Computed values

According to PBEsol ΔSCF on r2SCAN geometries, the In(Zn)–Mg(Zn) center in zinc(II) oxide (charge +1, atom: Mg with 4 O at 1.94 to 1.99 Å, part of the defect) (remark: such values missed their lab check, which had only other elements; the frozen core may make Mg's shifts 10 to 20% too large) has a Mg 2p core-level binding energy shift relative to substitutional Mg on the Zn site in charge state 0 of 0.48 eV. At the HSE06 ΔSCF on r2SCAN geometries level, the Hᵢ–Hᵢ center in magnesia (charge 0, atom: Mg with 2 H at 1.84 to 1.98 Å and 5 O at 2.00 to 2.19 Å, 1.8 Å from the defect) (remark: such values missed their lab check, which had only other elements; the frozen core may make Mg's shifts 10 to 20% too large) shows a Mg 2p core-electron binding energy shift (ΔCEBE) relative to the pristine lattice of 0.37 eV. According to HSE06 ΔSCF on r2SCAN geometries, the B(Ga)–Mg(Ga) center in gallium(III) nitride (charge -1, atom: Mg with 4 N at 2.02 to 2.09 Å, part of the defect) (remark: such values missed their lab check, which had only other elements; the frozen core may make Mg's shifts 10 to 20% too large) has a Mg 2p core-level binding energy shift relative to substitutional Mg on the Ga site in charge state -1 of 0.20 eV. According to r2SCAN ΔSCF, the Mg(Si)–Mg(Si) center in alpha-quartz silicon dioxide (charge 0, atom: Mg with 4 O at 1.89 to 2.27 Å, part of the defect) (remark: such values missed their lab check, which had only other elements; the frozen core may make Mg's shifts 10 to 20% too large) has a Mg 2p core-level binding energy shift relative to substitutional Mg on the Si site in charge state -2 of 4.57 eV, an initial-state contribution to the Mg 2p core-level shift relative to substitutional Mg on the Si site in charge state -2 of 4.39 eV and a Mg 2p XPS shift due to final-state effects (referenced to magnesium substituting for silicon in the -2 charge state) of 0.18 eV. At the HSE06 ΔSCF on r2SCAN geometries level, the C(Si)–Mg(Si) center in beta-trisilicon tetranitride (charge 0, atom: Mg with 4 N at 1.93 to 2.07 Å, part of the defect) (remark: such values missed their lab check, which had only other elements; the frozen core may make Mg's shifts 10 to 20% too large) shows a Mg 2p core-level binding energy shift relative to substitutional Mg on the Si site in charge state -2 of 1.97 eV. At the r2SCAN ΔSCF level, the F(O)–Mg(In) center in bixbyite indium sesquioxide (charge 0, on the In site with 6 O at 2.18 Å, atom: Mg with 5 O at 2.06 to 2.14 Å and 1 F at 2.17 Å, part of the defect) (remark: such values missed their lab check, which had only other elements; the frozen core may make Mg's shifts 10 to 20% too large) shows a Mg 2p core-level binding energy shift relative to substitutional Mg on the In site in charge state -1 of 0.53 eV, an initial-state contribution to the Mg 2p core-level shift relative to substitutional Mg on the In site in charge state -1 of 0.49 eV and a Mg 2p XPS shift due to final-state effects (referenced to magnesium substituting for indium in the -1 charge state) of 0.04 eV.